Calculated properties

With phonons at Γ and the response to a field (r2SCAN+rVV10), we obtain for orthorhombic ScInS3 (Cmc21) a low-frequency dielectric constant used as input to AMSET of 12.2 and an effective POP energy of 40 meV. Calculations on monoclinic RbBiO2 (C2/c) with phonons at Γ and the response to a field (r2SCAN+rVV10) yield a low-frequency dielectric constant used as input to AMSET of 11.3 and an effective POP energy of 43 meV. Calculations on CuPt-ordered Ga2AsP (R3m) with phonons at Γ and the response to a field (r2SCAN) yield a low-frequency dielectric constant used as input to AMSET of 12.3 and an effective POP energy of 42 meV. With phonons at Γ and the response to a field (r2SCAN), we obtain for monoclinic Cu2MgSiSe2S2 (C2) a low-frequency dielectric constant used as input to AMSET of 8.8 and an effective POP energy of 39 meV. Calculations on hexagonal RbYTe2 (P63/mmc) with phonons at Γ and the response to a field (r2SCAN+rVV10) yield a low-frequency dielectric constant used as input to AMSET of 11.1 and an effective POP energy of 21 meV. With phonons at Γ and the response to a field (r2SCAN+rVV10), we obtain for zinc-blende CdS (F-43m) a low-frequency dielectric constant used as input to AMSET of 8.9 and an effective POP energy of 37 meV. Calculations on cubic ordered Ga0.875Al0.125Sb (F-43m) with phonons at Γ and the response to a field (r2SCAN+rVV10) yield a low-frequency dielectric constant used as input to AMSET of 15.6 and an effective POP energy of 29 meV. With phonons at Γ and the response to a field (r2SCAN), we obtain for Cu2ZnSiTe4 (I-4) (temperature: 600, bands: hse06, carriers: electrons, doping: 19) a low-frequency dielectric constant used as input to AMSET of 12.5 and an effective POP energy of 25 meV. With phonons at Γ and the response to a field (r2SCAN+rVV10), we obtain for orthorhombic Ba3TaSb3O (Pnma) a low-frequency dielectric constant used as input to AMSET of 14.0 and an effective POP energy of 16 meV. Calculations on Cu4CdZnSn2S8 (P-42m) with phonons at Γ and the response to a field (r2SCAN) yield a low-frequency dielectric constant used as input to AMSET of 12.5 and an effective POP energy of 33 meV. With phonons at Γ and the response to a field (r2SCAN+rVV10), we obtain for stannite Cu2ZnGeS4 a low-frequency dielectric constant used as input to AMSET of 10.3 and an effective POP energy of 36 meV. With phonons at Γ and the response to a field (r2SCAN), we obtain for tetragonal NaAlSe2 (I4/mcm) a low-frequency dielectric constant used as input to AMSET of 12.6 and an effective POP energy of 23 meV. Calculations on cubic Na3TeF (Pm-3m) (temperature: 900, carriers: holes, doping: 19) with phonons at Γ and the response to a field (r2SCAN+rVV10) yield a low-frequency dielectric constant used as input to AMSET of 8.8 and an effective POP energy of 30 meV. With phonons at Γ and the response to a field (r2SCAN+rVV10), we obtain for pyrite-type CdSe2 (temperature: 600, bands: hse06, carriers: holes, doping: 19) a low-frequency dielectric constant used as input to AMSET of 15.5 and an effective POP energy of 18 meV. With phonons at Γ and the response to a field (r2SCAN+rVV10), we obtain for tetragonal CdBeSe2 (I-42d) (temperature: 600, bands: hse06, carriers: electrons, doping: 19) a low-frequency dielectric constant used as input to AMSET of 9.3 and an effective POP energy of 30 meV. With phonons at Γ and the response to a field (r2SCAN), we obtain for olivine-type Mg2GeSe4 a low-frequency dielectric constant used as input to AMSET of 10.5 and an effective POP energy of 34 meV. With phonons at Γ and the response to a field (r2SCAN+rVV10), we obtain for orthorhombic La3AlTe6 (Cmc21) a low-frequency dielectric constant used as input to AMSET of 13.6 and an effective POP energy of 20 meV. With phonons at Γ and the response to a field (r2SCAN+rVV10), we obtain for monoclinic K2GeSe4 (P21/c) a low-frequency dielectric constant used as input to AMSET of 7.7 and an effective POP energy of 18 meV. Calculations on cubic ordered Mg0.75Hg0.25Te (P-43m) with phonons at Γ and the response to a field (r2SCAN+rVV10) yield a low-frequency dielectric constant used as input to AMSET of 10.0 and an effective POP energy of 16 meV. Calculations on tetragonal ordered Ga0.5Al0.5Sb (I-42d) (temperature: 900, bands: hse06, carriers: electrons, doping: 19) with phonons at Γ and the response to a field (r2SCAN) yield a low-frequency dielectric constant used as input to AMSET of 13.6 and an effective POP energy of 31 meV. With phonons at Γ and the response to a field (r2SCAN+rVV10), we obtain for tetragonal Ag3CuIn4Te8 (P-4) a low-frequency dielectric constant used as input to AMSET of 12.8 and an effective POP energy of 20 meV. With phonons at Γ and the response to a field (r2SCAN), we obtain for tetragonal ordered BeSn0.5Ge0.5Sb2 (I-4) a low-frequency dielectric constant used as input to AMSET of 15.2 and an effective POP energy of 17 meV. With phonons at Γ and the response to a field (r2SCAN), we obtain for tetragonal LiBO2 a low-frequency dielectric constant used as input to AMSET of 7.7 and an effective POP energy of 116 meV. Calculations on monoclinic AgZnGaS3 (Cc) (temperature: 300, bands: hse06, carriers: holes, doping: 19) with phonons at Γ and the response to a field (r2SCAN) yield a low-frequency dielectric constant used as input to AMSET of 9.1 and an effective POP energy of 37 meV.